Calculated properties

a nonpolar o-phase (Pbcn) ZrO2 (111) film with 3 layers of metal ions and vacuum on both sides (indices in the a, b, c = 5.0, 5.6, 5.2 Å setting, adsorbate-free) was studied in r2SCAN+rVV10 (remark: not checked against measurements; the Pbcn crystal isn't quite a minimum; it may have no barrier to the lower form; only metastable), where its mean d(M–O_2c) on the higher-E_vac face equals 1.99 Å, its average Bader charge of O bonded to 2 cations at the surface with the higher vacuum level equals -1.26 e, its mean d(M–O_3c) on the higher-E_vac face equals 2.13 Å and its average Bader charge of O bonded to 3 cations at the surface with the higher vacuum level equals -1.36 e.

the breaking by HF2⁻ in the presence of NH4⁺, in water, of the Si-Si bond of an edge Si(OH)2-Si on a ten-atom silicon cage capped with H (a (100)-face cluster model of silicon) (3 more waters included explicitly, 1 mol dm⁻³ etchant with its components already associated, proceeds associatively) was studied in LC-ωPBE-D3(BJ)/SMD//B3LYP-D4 (remark: this method missed its lab check), where its G(reactant complex) − G(separated reactants) at 25 °C equals 10.3 kJ mol⁻¹, its ΔG of TS1 for Si-F bond formation at 25 °C with respect to the separate reactants equals 50.7 kJ mol⁻¹, its ΔG of the first intermediate (adduct) vs. separated reactants at 25 °C equals 46.1 kJ mol⁻¹, its Gibbs free energy of TS2 (Si–Si bond cleavage) relative to the separated reactants at 25 °C equals 60.3 kJ mol⁻¹, its Gibbs energy of the 2nd intermediate with respect to the infinitely separated reactants at 25 °C (bond ruptured, new group attached to the centre) equals 49.7 kJ mol⁻¹ and its TS3 Gibbs energy vs. free reactants (3 H transfers, 25 °C) equals 54.8 kJ mol⁻¹.

the reaction of adsorbed BH3 with adsorbed Cl to give adsorbed BH2 and adsorbed HCl on Rh(211) pre-covered with 5.6 Cl atoms per nm² (simulation cell of 1.07 nm² in the surface plane) was studied in RPBE//rev-vdW-DF2 (remark: the layer rearranges into a higher form than its reference, and a lower one may exist), where its ETS − EIS, with the reactants adsorbed separately as the initial state equals 0.29 eV and its reverse reaction barrier with respect to separately adsorbed products equals 0.46 eV.

an extra Mg atom in amorphous ZrSiO4 (charge +2, Fermi level at mid-gap, mean over cells' lowest sites) was studied in HSE06 on r2SCAN geometries (remark: not checked against measurements; a learned potential made the glass), where its formation energy with μ_Mg set to the energy of an isolated Mg atom equals -5.47 eV.

lanthanum-doped HfO2 in the polar Pca2_1 phase, La on 6.25% of cation sites with compensating V_O on 1.56% of O sites ((111) film, in-plane biaxial strain -2%, a single quasi-random Hf30La2O63 configuration, best (lowest) unconstrained path found for reversing P in 32 f.u.) was studied in DFT-LDA (remark: not checked against measurements), where its ferroelectric switching barrier equals 44.0 meV per formula unit.

A Cl atom (bonded to B; accepting an H bond from N; one of 2 alike) of intact adsorbed BCl3 on AlN(10-10), with one NH2 on each top Al and one H on each top N (coverage 1.08 per nm²) was studied in r2SCAN+rVV10, where its r(Cl-B) equals 1.87 Å, its d(H···A) of the H-bond accepted from N equals 2.33 Å and its height above the topmost non-hydrogen atom of the adsorbate-free surface equals 1.3 Å.

Within r2SCAN+rVV10 with PBEsol's Born charges and ε∞, a (110) superlattice composed of the perovskites SrTiO3 and SrSnO3 (m = 1, n = 1 alternating cation planes, zero-stress cell, space group P21, pseudocubic axes with a ≤ b, one domain, 0 K, fixed strain) (remark: this method missed its lab check; omits the quantum motion that keeps real SrTiO3 non-polar) is found to have a smallest principal component of the static permittivity tensor of 24.2, an intermediate principal static relative permittivity of 25.7 and a max. principal static k-value of 31.9.

Within binary-encounter-Bethe (BEB) theory on G0W0 levels//ωB97X-D3(BJ), gaseous C2H (name: ethynyl radical) (remark: this method missed its lab check) is found to have a total electron-impact ionization cross section at the peak of 4.13 Å².

Within LAK ΔSCF on r2SCAN geometries, a metal with a share of the trapped electrons at interstitial H (charge -1; with two electrons trapped on metals) in amorphous Ga-Zn oxide (Ga:Zn = 2:1) (remark: not checked against measurements; a learned potential made the glass; without the cell's charged background, about 0.2 eV higher per unit of positive charge; some sites may ionize in a larger cell; some sites aren't minima in HSE06; most sites include a lasting rearrangement of the glass) is found to have an average Zn 2p chemical shift at 21 zinc sites from the mean zinc binding energy in the defect-free film of -0.30 eV, a Zn 2p XPS binding-energy shift from the element's average in the defect-free film (lowest of 21 sites occupied by Zn) of -0.99 eV, a highest Zn 2p core-level shift among 21 Zn sites, relative to the mean Zn 2p binding energy of the defect-free film of 0.31 eV, a Zn 2p BE shift vs. the defect-free film's Zn mean (average of the 3 sites with 2 O as bonded neighbors) of -0.16 eV and a Zn 2p BE shift vs. the defect-free film's Zn mean (average of the 18 sites with 3 O as bonded neighbors) of -0.32 eV.

Within LAK ΔSCF on r2SCAN geometries, an O atom (neighbours Zn at 1.95 Å (which has 3 O), Zn at 1.96 Å (4 O), Zn at 1.98 Å (5 O), Zn at 1.99 Å (4 O); 2.65 Å from the defect) at an O vacancy (charge 0; the missing O was bonded to 1 Ga and 3 Zn; nearest metals Zn at 1.4 Å, Ga at 1.7 Å, Zn at 1.9 Å, Zn at 2.4 Å and Zn at 3.4 Å) in amorphous gallium-zinc oxide (1:2 Ga:Zn) (remark: not checked against measurements; a learned potential made the glass) is found to have an O 1s core-level binding energy shift relative to the O average in the defect-free film of -0.60 eV.

Within r2SCAN meta-GGA, a Ga atom (bonded to 4 O; 3.95 Å from the defect) (the higher in shift of 2 such) at interstitial H (charge -1; as a hydroxyl; nearest metals Ga at 2.5 Å, In at 2.7 Å, Ga at 3.1 Å, In at 3.2 Å and Ga at 3.2 Å) in amorphous In-Ga oxide (In:Ga = 1:2) (remark: not checked against measurements; a learned potential made the glass; the structure isn't a minimum in HSE06; metals trap two of the electrons, and in HSE06 such forms are almost never as stable as charge +1; includes a lasting rearrangement of the glass; without the cell's charged background, about 0.2 eV higher per unit of positive charge; with the core hole its sign may differ) is found to have a Ga 1s binding energy shift in the initial-state approximation, relative to the Ga mean in the pristine film of -0.05 eV and a Ga 1s binding energy shift in the initial-state approximation, relative to the same atom without the defect of -0.02 eV.

gaseous Pt(OH)(acac) (name: (acetylacetonato)(hydroxo)platinum) was studied in binary-encounter-Bethe (BEB) theory on Hartree-Fock orbitals with an ωB97M-V threshold (remark: not checked against measurements), where its electron collisional ionisation rate coefficient in a Maxwellian plasma with kT_e = 2 eV equals 5.3e-16 m³/s, its electron collisional ionisation rate coefficient in a Maxwellian plasma with kT_e = 3 eV equals 3.9e-15 m³/s, its electron collisional ionisation rate coefficient in a Maxwellian plasma with kT_e = 5 eV equals 2.5e-14 m³/s and its electron collisional ionisation rate coefficient in a Maxwellian plasma with kT_e = 10 eV equals 1.3e-13 m³/s.